Simulation summary

Formula, Space group, Theory, ΔH_f [eV per atom], observed
lithium tetrafluoroberyllate, Fd-3m, r²SCAN, -3.32, Li2BeF4 (R-3): formation enthalpy -2255.2 kJ/mol
Co3Cr3Se8, R-3m, r²SCAN, -0.59, -